Simulation summary

gas-phase reaction Sb(OiPr)3 + H2O → Sb(OH)(OiPr)2 + iPrOH | PBE0-D3(BJ) | absolute wavenumber of the transition state's imaginary normal mode: 573 cm⁻¹ | r‡(O···H), breaking: 1.333 angstrom | r‡(Sb···O), breaking: 2.163 angstrom | internuclear distance of the partially formed O-H bond in the activated complex: 1.108 angstrom | internuclear distance of the partially formed Sb-O bond in the activated complex: 2.198 angstrom
the gas-phase reaction Ta(iPr)Cl4 → TaCl4 + iPr | a collision-limit estimate on PBE0-D3(BJ) (remark: not checked against measurements) | log10 of the upper-bound first-order rate constant (s⁻¹) in the high-pressure limit at 200 °C: -1.3 | log10 of the upper-bound first-order rate constant (s⁻¹) in the high-pressure limit at 300 °C: 2.3 | log10 of the upper-bound first-order rate constant (s⁻¹) in the high-pressure limit at 400 °C: 4.8